Computed values

HSE gives rhombohedral Ti₂Au₂C (R3̄m, no. 166) (remark: without LO-TO splitting) a highest zone-center phonon of 676 cm-1.

GGA-PBEsol gives rhombohedral Na₂ZrSO₆ (R3̄, no. 148) (remark: without LO-TO splitting) a highest zone-center phonon of 894 cm-1.

PET-OMat-S (machine-learned potential) predicts that tetragonal ZrHf₂N (P4/nmm, no. 129) (remark: without LO-TO splitting) has a highest zone-center phonon of 480 cm-1.

GGA-PBEsol predicts that LiCaLuF6 (P3) (remark: without LO-TO splitting) has a highest zone-center phonon of 444 cm-1.

GGA-PBEsol gives tetragonal VIr₄Fe₃ (I4/mmm, no. 139) (remark: not the ground state; doubtful: it relaxed to a cell whose proportions differ from the given one's by over 8%; without LO-TO splitting) a highest zone-center phonon of 297 cm-1.

PET-MAD-S 1.6 (machine-learned potential) gives rhombohedral CaCu₄P₂ (R3̄m, no. 166) (remark: without LO-TO splitting) a highest zone-center phonon of 280 cm-1.

SevenNet-l3i5 (machine-learned potential) predicts that tetragonal Ni₅SnP (P4/mmm, no. 123) (remark: without LO-TO splitting) has a highest zone-center phonon of 354 cm-1.

SevenNet-l3i5 (machine-learned potential) gives orthorhombic Lu₂Pt₃Pd₃ (Pmmm, no. 47) (remark: without LO-TO splitting) a highest zone-center phonon of 187 cm-1.

HSE predicts that tetragonal Y₂NiZn (P4/mmm, no. 123) (remark: without LO-TO splitting) has a highest zone-center phonon of 173 cm-1.

PET-MAD-S 1.6 (machine-learned potential) gives CdSiH6 (R-3) (remark: without LO-TO splitting) a highest zone-center phonon of 2076 cm-1.

PET-MAD-S 1.6 (machine-learned potential) predicts that cubic ScWF₆ (Fm3̄m, no. 225) (remark: without LO-TO splitting) has a highest zone-center phonon of 567 cm-1.

GGA-PBEsol gives tetragonal Ti₂MnIr₂CoAl₂ (P4̄m2, no. 115) (remark: without LO-TO splitting) a highest zone-center phonon of 388 cm-1.

HSE gives tetragonal TiNi₆Si (P4/mmm, no. 123) (remark: without LO-TO splitting) a highest zone-center phonon of 316 cm-1.

r²SCAN+D3(BJ) predicts that C40H60N2O6 (P-1) (at 1 GPa) (remark: without LO-TO splitting) has a highest zone-center phonon of 3247 cm-1.

MACE-MPA-0 (machine-learned potential) gives Ga2B4AsSb5 (Pmm2) (remark: without LO-TO splitting) a highest zone-center phonon of 465 cm-1.

HSE gives orthorhombic La₂AlSi₂ (Immm, no. 71) (remark: without LO-TO splitting) a highest zone-center phonon of 329 cm-1.